First-principles data

Q: What does HSE03 give for the (100) facet of Ca4Pd2N [I4/mmm] (11.7 Å slab)?
A: The calculated E_gap is 0.00 eV.

In experiments on bulk Ag2GeTe3 (phase not stated), the band gap is 0.25 eV (electrical).
Task: estimate the HSE06 result for the (010) facet of Ag2GeTe3 [Cc] (13.3 Å slab).
Answer: calculated E_gap 0.87 eV

Task: estimate the HISS result for the (100) facet of AgCd2AlSe4 [I-42m] (6.0 Å slab).
Answer: VBM depth below vacuum 6.69 eV

Task: estimate the HSE06 result for the (110) facet of MgYAu2 [P4/mmm] (4.8 Å slab).
Answer: workfunction 3.44 eV